First-principles data

TbCrTeO6 (P-31c), gap: HSE06, wavelength: 193, thickness: 500 / r2SCAN+U with independent particles and HSE06's gap / linear absorption coefficient at a wavelength of 193 nm 17.69 per μm / maximum theoretical power conversion efficiency (PCE) of a solar absorber layer 500 nm thick 0.0 % / high-frequency dielectric constant ε_∞ in the independent-particle approximation 3.75 / Abbe number 40.2